crystal & space group & system & method & result \\
\hline
CsZnInF6 & P312, no. 149 & - & SevenNet-l3i5 (machine-learned potential) & lowest optical-branch frequency at the BZ center (negative for an imaginary mode) 54.31 1/cm \\
ordered In0.2Ga0.8As0.4Sb0.6 & R3m, no. 160 & +0.75% axial strain in the [0001] direction & DFT (PBEsol) & lowest optical-branch frequency at the BZ center (negative for an imaginary mode) 32.14 1/cm \\
rutile GeO2 & P42/mnm & +1.5% shear strain between [001] and [100] & DFT (PBEsol) & lowest optical-branch frequency at the BZ center (negative for an imaginary mode) 147.5 1/cm \\
ordered Sn0.2Ge0.8 & R3m, no. 160 & +1.6% axial strain in the [0001] direction & PET-OMat-S (machine-learned potential) & lowest optical-branch frequency at the BZ center (negative for an imaginary mode) 35.44 1/cm \\
Y2Au2Ga & Cmmm & - & DFT (PBEsol) & lowest optical-branch frequency at the BZ center (negative for an imaginary mode) 62.76 1/cm \\
A15 Cr3Ge & - & - & SevenNet-l3i5 (machine-learned potential) & lowest optical-branch frequency at the BZ center (negative for an imaginary mode) 140.5 1/cm \\
ordered Mg0.25Zn0.75Se0.5S0.25Te0.25 & Cm, no. 8 & - & hybrid DFT (HSE06) & lowest optical-branch frequency at the BZ center (negative for an imaginary mode) 68.61 1/cm \\
Sc2PBi & P6_3/mmc, no. 194 & P = 2 GPa & HISS & lowest optical-branch frequency at the BZ center (negative for an imaginary mode) 64.24 1/cm \\
RbCsAuBi & Ama2, no. 40 & - & SevenNet-0 (machine-learned potential) & lowest optical-branch frequency at the BZ center (negative for an imaginary mode) 24.67 1/cm \\
TiRh7 & Fm-3m, no. 225 & ε_biax = +3% in the (001) plane & hybrid DFT (HSE06) & lowest optical-branch frequency at the BZ center (negative for an imaginary mode) 100.8 1/cm \\
LaAu2Sn2 & I4/mmm, no. 139 & - & DFT (PBEsol) & lowest optical-branch frequency at the BZ center (negative for an imaginary mode) -42.20 1/cm \\
TaN2F4 & P-1 & +3% uniaxial strain along [001] & rVV10 & lowest optical-branch frequency at the BZ center (negative for an imaginary mode) 23.55 1/cm \\
ordered Mg0.5Hg0.25Zn0.25Te & Pmm2, no. 25 & ε_biax = +0.8% in the (100) plane & DFT (PBEsol) & lowest optical-branch frequency at the BZ center (negative for an imaginary mode) 26.01 1/cm \\
LaPtSb & P63mc & - & DFT (PBEsol) & lowest optical-branch frequency at the BZ center (negative for an imaginary mode) 60.31 1/cm \\
CsVCl6 & C2/m, no. 12 & - & DFT (PBEsol) & lowest optical-branch frequency at the BZ center (negative for an imaginary mode) 31.42 1/cm \\
LuCoIrGe2 & I-4m2, no. 119 & ε_biax = -0.75% in the (001) plane & hybrid DFT (HSE06) & lowest optical-branch frequency at the BZ center (negative for an imaginary mode) 98.32 1/cm \\
Sb3Se2 & R-3m & - & DFT (r2SCAN) & lowest optical-branch frequency at the BZ center (negative for an imaginary mode) 29.89 1/cm \\
ordered HfAuIn0.25Ga0.75 & P-43m, no. 215 & P = 3 GPa & PET-OMAD-S (machine-learned potential) & lowest optical-branch frequency at the BZ center (negative for an imaginary mode) 81.40 1/cm \\
Sn2ZrS3Te3 & P3m1, no. 156 & - & rVV10 & lowest optical-branch frequency at the BZ center (negative for an imaginary mode) 16.05 1/cm \\
ordered Rb0.5K1.5O & P-4m2, no. 115 & - & PET-OMAD-S (machine-learned potential) & lowest optical-branch frequency at the BZ center (negative for an imaginary mode) 38.39 1/cm \\
InBiO4 & Cmmm, no. 65 & ε_biax = +1.5% in the (001) plane & DFT (r2SCAN) & lowest optical-branch frequency at the BZ center (negative for an imaginary mode) 88.55 1/cm \\
Ca3Al2As4 & C2/c, no. 15 & ε_biax = -2.4% in the (010) plane & hybrid DFT (HSE06) & lowest optical-branch frequency at the BZ center (negative for an imaginary mode) 82.38 1/cm \\
Cd2Mg4SOTe4 & C2 & - & DFT (r2SCAN) & lowest optical-branch frequency at the BZ center (negative for an imaginary mode) 37.91 1/cm \\
NaMg2AlS4 & I-42m, no. 121 & - & DFT (r2SCAN) & lowest optical-branch frequency at the BZ center (negative for an imaginary mode) 116.0 1/cm; average high-frequency dielectric constant 3.736; mean long-wavelength refractive index 1.933; refractive index difference n_e − n_o 0.017 \\
Ta2SiC & P6_3/mmc, no. 194 & - & hybrid DFT (HSE06) & lowest optical-branch frequency at the BZ center (negative for an imaginary mode) 86.66 1/cm \\
Ag2Sb & Fm-3m, no. 225 & - & hybrid DFT (HSE06) & lowest optical-branch frequency at the BZ center (negative for an imaginary mode) 80.73 1/cm \\
chalcopyrite CuAlTe2 & - & ε_biax = -0.8% in the (001) plane & hybrid DFT (HSE06) & lowest optical-branch frequency at the BZ center (negative for an imaginary mode) 58.28 1/cm \\
Ca3Ag2Al & P4/mmm, no. 123 & - & MACE-MPA-0 (machine-learned potential) & lowest optical-branch frequency at the BZ center (negative for an imaginary mode) 55.74 1/cm \\
SrCoO6I & P312, no. 149 & - & SevenNet-l3i5 (machine-learned potential) & lowest optical-branch frequency at the BZ center (negative for an imaginary mode) 101.2 1/cm \\
CaMgAgY & F-43m, no. 216 & +3.6% axial strain in the [110] direction & DFT (PBEsol) & lowest optical-branch frequency at the BZ center (negative for an imaginary mode) 57.68 1/cm \\
Ga4BAs5 & I-4m2, no. 119 & - & DFT (PBEsol) & lowest optical-branch frequency at the BZ center (negative for an imaginary mode) 59.11 1/cm \\
GdScO3 & Pnma, no. 62 & -2% axial strain in the [001] direction & hybrid DFT (HSE06) & lowest optical-branch frequency at the BZ center (negative for an imaginary mode) 86.92 1/cm \\